Computed values

formula & symmetry & case & method & remark & result \\
\hline
low-cristobalite SiO2 (101) facet terminated by single silanols at 4.9/nm² & - & O atom (in C4H12NO3Si; bonded to O and C; accepting an H bond from O) of the adsorbed product of the step O-SiH2(NEt2)* + O3 → O-SiH2(NEtCHMe-OOOH)* (earlier: SiH2(NEt2)2 binds at O-H and loses NEt2 as HNEt2), at a coverage of 0.61/nm² & r2SCAN+rVV10 & the product may have lower forms & bond length d(O-O) 1.45 Å; bond distance R(O–C) 1.49 Å; d(H···A) of the H-bond accepted from O 1.85 Å; vertical distance above the highest heavy atom of the adsorbate-free surface 1.8 Å \\
tantalum phosphide & I4_1md & suspended (001)-oriented film, 0.57 nm in thickness,, 4 atomic layers thick, inequivalent surfaces, Ta-terminated top covered by an ordered hydrogen overlayer at 9 atoms nm⁻², T = 300 K, current ∥ the more conductive in-plane ⟨100⟩ axis & PBEsol on rescaled r2SCAN geometries & not checked against measurements; the relaxation wasn't fully converged; functionals differ widely on its moments & ballistic electrical conductance per unit transverse length 4.99 G₀/nm; ballistic Landauer conductance per cross-sectional area G/A 0.683 ×10¹⁵ S/m²; ballistic G/A as a fraction of the bulk value 13.4; conductivity ratio σ/σ_bulk assuming equal, constant relaxation times 8.26; ballistic conductance relative to the clean film along the same crystal direction 0.920 \\
copper dialuminide (001) surface & I4/mcm & C16 structure, 16.8 Å slab, relaxed in the 1×1 cell, cut between atomic planes 1.20 Å apart, with Cu outermost on one side and Al on the other, on the side cut with Cu outermost, for the outermost Cu atom & r2SCAN & - & outward relaxation relative to the bulk-terminated position 0.21 Å; magnitude of the lateral shift from the unrelaxed bulk position 2.99 Å; Bader effective charge Q -1.08 e; minimum Cu-Al distance 2.446 Å \\
amorphous In2O3 & - & In atom (bonded to 6 O at 2.06 to 2.44 Å) (the lower in coupling of 2 such), sample 6, generated by quenching, no defect introduced & HSE06 on r2SCAN geometries & such values missed their lab check, which had only other elements; a learned potential made the glass & ¹¹⁵In C_Q -229 MHz \\
4H-SiC & P63mc & Ge on Si's site next to interstitial H, on the quasi-cubic site of Si, net spin 1 μB at charge 0 and 0 μB at charge -1 & DD-r2SCAN & one charge is never the lowest (negative U); the pair isn't bound at some charges; such values missed their lab check & emission linewidth at 0 K for electron capture by the 0 charge state 0.52 eV; full width at half maximum of the emission band at 0 K for hole capture at charge -1 0.47 eV \\
(111)-oriented bixbyite Y2O3 with a clean surface & - & reaction Y(OCH3)2* + CH3OH(g) → Y(OCH3)3* + H* (on O) at a top Y atom (originally bonded to 5 O), 1.94 nm² surface cell & ωB97M-V//r2SCAN+rVV10 & not checked against measurements & reaction energy for uptake of the ligand -2.04 eV \\
aqueous [VF5(OH)]⁻ + H⁺ + e⁻ → [VF5(H2O)]⁻ & - & - & PBE0-D3(BJ)/SMD//B3LYP-D4 with no outer waters & the same calculation in ωB97M-V/SMD missed its lab check; the method's mean absolute error on like measurements is 0.38 V & E°_red (vs. SHE) 1.84 V \\
Y-substituted m-phase HfO2 (P21/c) with an Y cation fraction of 6.25% and a compensating O-vacancy fraction of 1.56% & - & lattice-matched to the polar phase's (001) plane under +2% biaxial strain, own minimum-energy orientation, cation disorder from a single Hf30Y2O63 SQS & r2SCAN+rVV10 & not checked against measurements & energy difference from the polar Pca2_1 film, E − E_film(Pca2_1) -64.5 meV per formula unit \\
Si3Ge:Tl (P-4m2, [Tl] = 7.5×10²⁰ cm⁻³, 2.08% of Si sites) & - & ordered alloy, charge-neutral dopants repeated periodically, Si_2Ge_2-coordinated site, cell at the pristine-host r2SCAN lattice, site symmetry mm2 (C2v) & r2SCAN & not checked against measurements; another form is close in energy, and other methods may prefer it & fractional change in the c lattice constant if the supercell were relaxed 0.452 %; linear strain transverse to c on releasing the cell constraint 0.257 %; relative change in lattice parameter per unit dopant concentration 4.28 Å³; calculated lattice-strain contribution to the doping-induced band gap change 0.012 eV \\
gas-phase reaction MoCp2 + SiH(OSiH3)3 → MoH(Si(OSiH3)3)Cp2 & - & second reactant: a molecular model of a hydride; surface modeled: silica & ωB97X-D3(BJ) & - & entropy change from separated reactants to the triplet-path TS at 298 K and 1 bar -203.9 J/(mol K); ZPE(TS) − ZPE(separated reactants) for the triplet channel 6.8 kJ mol⁻¹ \\
Ir(CH2CHCH2)3 on H-precovered Ir(211) (5.5 H/nm²) & - & surface cell area 1.82 nm² & optB88-vdW//rev-vdW-DF2 & the same calculation in rev-vdW-DF2 missed its lab check on clean surfaces & chemisorption or physisorption energy (negative if bound) -3.36 eV; adsorption energy difference from the bare surface (positive if weaker) 1.97 eV \\
monoclinic hafnia & - & Sr replacing Hf adjacent to W replacing Hf, charge +1, spin 1/2, about C1 symmetry, nucleus: Hf with 7 O at 1.97 to 2.56 Å, 2.08 Å from the atom with the most spin & HSE06 & this charge is never the stable one; the isotropic part lacks core polarization & smallest-magnitude principal value of the ¹⁷⁷Hf hyperfine tensor -24.1 MHz; principal component of A(¹⁷⁷Hf) with the second-largest magnitude -25.8 MHz; ¹⁷⁷Hf HFC principal value Aii (greatest in magnitude) -27.6 MHz \\